Computed values

With r²SCAN, we obtain for NiAl2 [Fm-3m] (remark: doubtful) a D(E) averaged from about 0.4 eV below to about 0.4 eV above EF of 0.369 states/eV per atom.
With optB86b-vdW, we obtain for Sr2Pd2Mn2SiGe3 [C2] a D(E) averaged from about 0.4 eV below to about 0.4 eV above EF of 0.597 states/eV per atom, a spin polarisation of the electronic states near the Fermi level of 4.03 % and a largest atomic spin magnetic moment of 2.996 Bohr magnetons.
Calculations on Sc3Rh3Fe2CoCd3 [Imm2] with DFT-LDA yield a D(E) averaged from about 0.4 eV below to about 0.4 eV above EF of 1.025 states/eV per atom, a spin polarisation of the electronic states near the Fermi level of -58.63 % and a largest atomic spin magnetic moment of 2.151 Bohr magnetons.
Calculations on AlZr4 [I4/m, tetragonal] with r²SCAN-L yield a D(E) averaged from about 0.4 eV below to about 0.4 eV above EF of 1.156 states/eV per atom.
Calculations on Nb2CuS5O [P1, triclinic] with PBEsol+SOC yield a D(E) averaged from about 0.4 eV below to about 0.4 eV above EF of 0.290 states/eV per atom.
With MS2, we obtain for PbSi2 [P2/m, monoclinic] a D(E) averaged from about 0.4 eV below to about 0.4 eV above EF of 0.125 states/eV per atom.
Calculations on GaBaSi [P-6m2, hexagonal] with GGA-PBEsol yield a D(E) averaged from about 0.4 eV below to about 0.4 eV above EF of 0.495 states/eV per atom and an ω_max(Γ) of the simulation cell of 351.7 cm-1.
With GGA-PBEsol, we obtain for Pt5PdCo2 [I4/mmm, tetragonal] a D(E) averaged from about 0.4 eV below to about 0.4 eV above EF of 1.344 states/eV per atom, a spin polarisation of the electronic states near the Fermi level of -45.71 %, a modulus of rigidity (Hill average) of 103.1 GPa, a Young's modulus (Voigt–Reuss–Hill average) of 272.9 GPa, an ω_max(Γ) of the simulation cell of 244.6 cm-1 and a largest atomic spin magnetic moment of 1.938 Bohr magnetons.